Computed values

With DFT (r2SCAN), we obtain for the (011) surface plane of Ba$_{5}$Bi$_{2}$O$_{2}$ in Pnma an E$_{surf}$ of 0.50 J m-2.

With DFT (r2SCAN), we obtain for the (20-21) surface of Ti2Mn3Si in P63/mmc an E$_{surf}$ of 2.29 J m-2.

Calculations on Ni2GeSi in P21/m with DFT (r2SCAN) yield a root-mean-square Fermi speed ⟨v_F²⟩^(1/2) of 7.08 10⁵ m/s, a plasma frequency along the a axis of 5.54 eV, a ħω_p,b of 5.52 eV and a plasma frequency ω$_{p}$ along c of 4.74 eV.

With DFT (r2SCAN), we obtain for Ag$_{8}$Al in I4/mmm a magnetization M of 0.00 μB per atom.

With r2SCAN+rVV10, we obtain for In$_{3}$Sb$_{3}$Tb$_{10}$ in P$\bar{6}$2m a proportion of the equilibrium crystal habit covered by {0001} faces of 9.1 %.

Calculations on the (001) surface plane of Bi$_{4}$Sc$_{5}$Te in I4/m with DFT (r2SCAN) (remark: on (001), next to Bi and Sc) yield a dissociation barrier of adsorbed H$_{2}$ (r2SCAN) of 1.56 eV, a r2SCAN activation energy for H$_{2}$ dissociation from the gas phase of 1.368 eV and a transition-state energy E$_{TS}$ for dissociative adsorption of H$_{2}$ (r²SCAN) of 1.37 eV.

Calculations on the (110) surface plane of PbSn$_{3}$Te$_{4}$ in Pm$\bar{3}$m with r2SCAN+rVV10 yield an E$_{surf}$ of 0.40 J m-2.

With DFT (r2SCAN), we obtain for the (110) surface plane of InRhSc$_{2}$ in P4/mmm an E$_{surf}$ of 1.22 J m-2.

With the study of doping limits (r2SCAN+rVV10, against HSE06's band edges), we obtain for CdPSbSn in Cc an E$_{CBM}$ − E$_{pin}$ for n-type doping of -0.28 eV, a p-type Fermi level limit above E$_{v}$ of -0.08 eV and a minimum of the electron and hole doping limits of -0.28 eV.

Calculations on a substitutional zinc impurity at the scandium site in O$_{3}$Sc$_{2}$ in R$\bar{3}$c with the study of a defect (r2SCAN, against HSE06's band edges, with one trapped carrier's self-interaction removed) yield a defect formation energy at mid-gap under the most favorable growth conditions of 0.13 eV.

With DFT (r2SCAN), we obtain for Cs$_{4}$O$_{3}$Zn in P2$_{1}$/c a shear modulus of elasticity of 9 GPa and an E-modulus of 24 GPa.

Calculations on Al$_{4}$BaO$_{12}$Sb$_{2}$ in I4/m with hybrid DFT (HSE06) yield a calculated E$_{g}$ of 5.57 eV.

With r2SCAN+rVV10, we obtain for C$_{2}$I$_{5}$Y$_{4}$ in C2/m a bulk modulus B$_{0}$ of 36 GPa.

With DFT (r2SCAN), we obtain for IrNTi$_{3}$ in Cmcm a mass per unit volume of 8.65 g/cm3, a signed distance to the hull of all other phases (positive above) of 12 meV per atom, an E$_{coh}$ of 6.49 eV/atom and an electronic density of states at the Fermi level N(E$_{F}$) of 0.36 per eV per atom.

With hybrid DFT (HSE06), we obtain for FeO$_{6}$SbTi in P4$_{2}$nm a calculated E$_{g}$ (direct) of 3.19 eV, a mass per unit volume of 5.50 g/cm3 and a signed distance to the hull of all other phases (positive above) of 15 meV per atom.

Calculations on HfZn in Pnma with DFT (r2SCAN) yield a mass per unit volume of 11.29 g/cm3, an E$_{coh}$ of 4.13 eV/atom and an electronic density of states at the Fermi level N(E$_{F}$) of 0.464 per eV per atom.

With DFT-PBEsol, we obtain for the (11$\bar{2}$2) surface plane of hexagonal OZr an E$_{surf}$ of 1.80 J m-2.

Calculations on Zr5RuSb2 in Pbcn with DFT-PBEsol yield a mass per unit volume of 7.96 g/cm3, a signed distance to the hull of all other phases (positive above) of 55 meV per atom and an electronic density of states at the Fermi level N(E$_{F}$) of 0.90 per eV per atom.

With r2SCAN+rVV10, we obtain for Al$_{8}$Cu$_{4}$Th in I4/mmm a proportion of the equilibrium crystal habit covered by {001} faces of 1.6 %.

Calculations on the (221) surface plane of Al$_{3}$Co$_{5}$ in Cmmm with DFT (r2SCAN) yield an E$_{surf}$ of 2.32 J m-2.

Calculations on Ca$_{2}$Cs$_{3}$F$_{7}$ in I4/mmm with r2SCAN+rVV10 yield a mass per unit volume of 4.28 g/cm3, a signed distance to the hull of all other phases (positive above) of 0 meV per atom and an E$_{coh}$ of 4.73 eV/atom.

With r2SCAN+rVV10, we obtain for ordered Mg$_{0.25}$Hg$_{0.75}$S in I$\bar{4}$2m a mass per unit volume of 6.33 g/cm3, a signed distance to the hull of all other phases (positive above) of 53 meV per atom and an E$_{coh}$ of 2.60 eV/atom.

Calculations on Be$_{2}$IrTi in Fm$\bar{3}$m with DFT (r2SCAN) yield a V/N of 11.3 A^3/atom.

Calculations on the (102) surface plane of BGaP$_{2}$ in I$\bar{4}$2d with DFT (r2SCAN) yield an ionization potential (IP) of 5.61 eV.